Computed values

formula, symmetry, case, functional, remark, formation energy E_f [eV]
BrCl2HRb4, P2/m, "neutral missing chlorine atom (site 1 of 2), supercell size: 32 atoms, reference: pure elements", PBEsol, -, 4.42
La8Sb3SnTe4, R-3m, "neutral antimony antisite on the tellurium site (site 1 of 2), supercell size: 32 atoms, reference: pure elements", LDA, doubtful: it includes the strain energy of another functional's geometry, 0.70
magnesium zinc oxide (Mg3Zn4O7), Imm2, "neutral missing oxygen atom (site 3 of 4), supercell size: 28 atoms, reference: pure elements", r2SCAN+D3(BJ)-ATM, doubtful: it includes the strain energy of another functional's geometry, 4.74
AsSeCl, C2/m, "neutral As-on-Se antisite, 36-atom cell, from the pure elements", r2SCAN+D3(BJ), doubtful: it includes the strain energy of another functional's geometry, 1.12
Rb2KYF6, P21/c, "neutral Xe interstitial, 40-atom cell, from the pure elements", r2SCAN+rVV10, doubtful: it includes the strain energy of another functional's geometry, 1.13
magnesium vanadium zirconium oxide (MgV2ZrO6), R3, "neutral missing oxygen atom (site 2 of 2), supercell size: 40 atoms, reference: pure elements", r2SCAN, -, 6.02
intermetallic Sr2Zn7In, P-4m2, "neutral missing zinc atom (site 1 of 5), supercell size: 30 atoms, reference: pure elements", PBEsol, -, 0.98
AlClS, -, "neutral chlorine antisite on the sulfur site in a sheet, supercell size: 36 atoms, reference: pure elements", HSE06, doubtful: it includes the strain energy of another functional's geometry, 2.63
Sc4Au3Ge, R-3m, "neutral Sc vacancy (14-fold site), 32-atom cell, from the pure elements", PBEsol, -, 1.76
NaH3O2, Pbca, "neutral H vacancy (site 3 of 3), 48-atom cell, from the pure elements", LDA, doubtful: it includes the strain energy of another functional's geometry, 3.55
In3Ga3N4As2, Cm, "neutral In-on-Ga antisite (next to 4 N), 36-atom cell, from the pure elements", vdW-DF2, doubtful: it includes the strain energy of another functional's geometry, 0.44
Ba4BrHN2, R-3m, "neutral missing hydrogen atom, supercell size: 32 atoms, reference: pure elements", PBEsol, -, 0.99
intermetallic Sc4Pt2AgZn, R-3m, "neutral scandium antisite on the platinum site, supercell size: 32 atoms, reference: pure elements", MS-PBEl, doubtful: it includes the strain energy of another functional's geometry, 3.75
In4GaAs2Sb3, I-4m2, "neutral Ga-on-In antisite (next to 4 Sb), 30-atom cell, from the pure elements", LDA, doubtful: it includes the strain energy of another functional's geometry, 0.01
Nb2S3Se5W2, Pm, "neutral missing tungsten atom (next to 2 S and 4 Se), supercell size: 24 atoms, reference: pure elements", rev-vdW-DF2, doubtful: it includes the strain energy of another functional's geometry, 3.98
MnTe2, Cmcm, "neutral Mn vacancy, 24-atom cell, Te-rich", r2SCAN+rVV10, -, 0.50
yttrium bismuth selenide (Y6BiSe5), C2/m, "neutral boron interstitial, supercell size: 36 atoms, reference: pure elements", r2SCAN+SOC, doubtful: it includes the strain energy of another functional's geometry, 2.69
Ti6CoS2, P31m, "neutral S vacancy, 27-atom cell, from the pure elements", r2SCAN, -, 5.16
lithium iridium bismuth oxide (LiIrBi2O6), R3, "neutral missing oxygen atom (next to 1 Ir), supercell size: 30 atoms, reference: pure elements", HSE06, doubtful: it includes the strain energy of another functional's geometry, 2.05
magnesium platinum gallium oxide (Mg2PtGaO6), R3, "neutral missing oxygen atom (site 1 of 2), supercell size: 40 atoms, reference: pure elements", MACE-MPA-0 (machine-learned potential), -, 2.07
intermetallic CoCuAl, P3m1, "neutral missing cobalt atom, supercell size: 27 atoms, reference: pure elements", SevenNet-0 (machine-learned potential), -, 1.26
intermetallic Hf2PdAl3, P63/mmc, "neutral missing hafnium atom, supercell size: 36 atoms, reference: pure elements", r2SCAN, -, 2.59
GeSi4, I41/a, "neutral Ge vacancy, 40-atom cell, Si-rich", HSE06, doubtful: it includes the strain energy of another functional's geometry, 4.71
niobium molybdenum vanadium sulfide (Nb2MoVS8), Pmm2, "neutral molybdenum antisite on the niobium site (site 1 of 2), supercell size: 24 atoms, reference: pure elements", r2SCAN+D3(BJ), -, 0.64
Ti2NbSi2, P4/mbm, "neutral Nb-on-Ti antisite, 30-atom cell, from the pure elements", SevenNet-0 (machine-learned potential), -, 0.25
MnB2, P6/mmm, "neutral B vacancy, 24-atom cell, Mn-rich", PET-OMat-S (machine-learned potential), -, -0.03
intermetallic TaNb4Ga3, C2/c, "neutral missing tantalum atom, supercell size: 32 atoms, reference: pure elements", MS-PBEl, doubtful: it includes the strain energy of another functional's geometry, 2.68
intermetallic PtPd2Ag3, P-3m1, "neutral silver antisite on the platinum site, supercell size: 36 atoms, reference: pure elements", optB86b-vdW, doubtful: it includes the strain energy of another functional's geometry, -0.26
Cd3Se4TeZn2, Imm2, "neutral tellurium antisite on the cadmium site (next to 2 Se and 2 Te), supercell size: 30 atoms, reference: pure elements", HSE06, doubtful: it includes the strain energy of another functional's geometry, 2.94
Hf2TiNi4Ge4, Immm, "neutral Ge vacancy (9-fold site), 33-atom cell, from the pure elements", SevenNet-l3i5 (machine-learned potential), -, 1.71
cadmium gallium bismuth sulfide (CdGa4Bi4S), Cm, "neutral lithium interstitial, supercell size: 30 atoms, reference: pure elements", PET-OMat-S (machine-learned potential), -, -0.62
Cd7HgS7Se, Cm, "neutral missing cadmium atom (site 2 of 5), supercell size: 32 atoms, reference: pure elements", LDA, doubtful: it includes the strain energy of another functional's geometry, 4.00